Simulation summary

[DFT (r2SCAN)] P2 Te1 Y3 (space group P-3m1): density ρ = 5.07 g/cm³, energy relative to competing phases = 11 meV atom⁻¹, E_coh = 5.41 eV atom⁻¹, DOS at the Fermi level = 0.22 per eV per atom